First-principles data

Formula	Theory	Remark	Bond dissociation energy D_0 [eV]
gas-phase dissociation MgCl(SMe) → MgCl + SMe	r²SCAN-D4//ωB97X-D3(BJ)	not checked against measurements	3.01
reaction Ir(CO)₂(g) → Ir(CO)(g) + CO(g)	CCSD(T)//ωB97X-D3(BJ)	not checked against measurements	1.92
SF₂Br + F channel of gas-phase SF₃Br dissociation	CCSD(T)//ωB97X-D3(BJ)	not checked against measurements	3.72
FeI(CO) + I channel of gas-phase FeI₂(CO) dissociation	B2GP-PLYP-D3(BJ)//ωB97X-D3(BJ)	not checked against measurements	1.94
the gas-phase dissociation TeCl4 → TeCl3 + Cl	CCSD(T)//ωB97X-D3(BJ)	not checked against measurements	2.51
gas-phase diatomic BaH dissociating to Ba + H	B2GP-PLYP-D3(BJ)//ωB97X-D3(BJ)	not checked against measurements	1.90
gas-phase dissociation GeF4(PMe3) → GeF3(PMe3) + F	PBE0-D3(BJ)//ωB97X-D3(BJ)	not checked against measurements	5.03
gas-phase dissociation Hf(NMe2)2(OEt) → Hf(NMe2)2 + OEt	ωB97M-V//ωB97X-D3(BJ)	not checked against measurements; a structure keeps a stray imaginary mode	4.82
gas-phase diatomic CuH dissociating to Cu + H	ωB97M-V//ωB97X-D3(BJ)	not checked against measurements	2.76
SnClBr + Br channel of gas-phase SnClBr₂ dissociation	ωB97M-V//ωB97X-D3(BJ)	not checked against measurements	1.32
the gas-phase dissociation MgCp(SH) → MgCp + SH	ωB97M-V//ωB97X-D3(BJ)	not checked against measurements	3.73
gas-phase dissociation toluene → Ph + CH3	PBE0-D3(BJ)//ωB97X-D3(BJ)	not checked against measurements	4.30